Simulation summary

Calculations on the reaction Al* + 3 F* + Hacac(g) → Al vacancy + AlF2(acac)(g) + HF(g) at a top Al atom (originally bonded to 5 F) on (11-20)-oriented α-AlF3 (surface unit cell of 1.39 nm²) with r2SCAN+rVV10 (remark: this method missed its lab check on which materials etch) yield an overall reaction energy per removed atom of 3.09 eV.
Calculations on the reaction Hf* + 4 F* + 4 CH4(g) → Hf vacancy + Hf(CH3)4(g) + 4 HF(g) at a top Hf atom (originally bonded to 6 F) on non-crystalline HfF4 (surface unit cell of 1.39 nm²) with rev-vdW-DF2//r2SCAN+rVV10 (remark: r2SCAN+rVV10 missed its lab check on which materials etch; one site of one small amorphous model) yield an overall reaction energy per removed atom of 11.85 eV.
With HSE06-D3(BJ)//r2SCAN+rVV10, we obtain for the reaction Al* + 3 F* + 3 Hhfac(g) → Al vacancy + Al(hfac)3(g) + 3 HF(g) at a top Al atom (originally bonded to 3 F and 3 O) on surface-fluorinated α-Al2O3(0001), 10.2 F nm⁻² (for a reconstructed variant of the surface, lateral cell area 1.37 nm²) (remark: r2SCAN+rVV10 missed its lab check on which materials etch; the starting site has a lower form; the surface has many rebuilt forms, and lower ones may exist) an overall reaction energy per removed atom of 3.07 eV.
Calculations on the reaction Hf* + 4 F* + 4 Sn(acac)2(g) → Hf vacancy + Hf(acac)4(g) + 4 SnF(acac)(g) at a top Hf atom (originally bonded to 6 F) on HfF4(100) (surface unit cell of 1.52 nm²) with rev-vdW-DF2//r2SCAN+rVV10 (remark: r2SCAN+rVV10 missed its lab check on which materials etch) yield an overall reaction energy per removed atom of 1.99 eV.
Calculations on the reaction Zr* + 4 F* + 2 PMe3(g) → Zr vacancy + ZrF4(PMe3)2(g) at a top Zr atom (originally bonded to 6 F) on (-111) face of β-ZrF4 (surface unit cell of 1.80 nm²) with RPBE//r2SCAN+rVV10 (remark: not checked against measurements) yield an overall reaction energy per removed atom of -0.13 eV.
With r2SCAN+rVV10, we obtain for the reaction Hf* + 4 F* + 3 Hhfac(g) → Hf vacancy + HfF(hfac)3(g) + 3 HF(g) at a top Hf atom (originally bonded to 5 F and 1 O) on amorphous HfO2 with 6.7 F per nm² (1.19 nm² cell) (remark: this method missed its lab check on which materials etch; one patch of a glass that a learned potential made; the surface is metastable, as it has a lower form) an overall reaction energy per removed atom of 3.71 eV.
Calculations on the etch reaction LiF(s) + HCl(g) → LiCl(g) + HF(g) of LiF bulk (Fm-3m) with ωB97M-V//r2SCAN+rVV10 (remark: only r2SCAN+rVV10 has a lab check's verdict) yield an overall reaction energy per removed atom of 2.55 eV.
With HSE06-D3(BJ)//r2SCAN+rVV10, we obtain for the reaction Ga* + 3 F* + SiI4(g) → Ga vacancy + GaF2I(g) + SiFI3(g) at a top Ga atom (originally bonded to 5 F) on 5-coordinated surface site of GaF3 (01-12) (surface unit cell of 2.01 nm²) (remark: r2SCAN+rVV10 missed its lab check on which materials etch) an overall reaction energy per removed atom of 3.14 eV.
Calculations on the etch reaction NiCl2(s) + 2 Htfac(g) → Ni(tfac)2(g) + 2 HCl(g) (tfac = trifluoroacetylacetonate) of bulk NiCl2 (R-3m) with r2SCAN+rVV10 (remark: another spin state is close in energy) yield an overall reaction energy per removed atom of 1.84 eV.